First-principles data

Formula  Space group  Method  Formation energy from the elements [eV atom⁻¹]
Nb2PbB3  Cmmm  r²SCAN  -0.6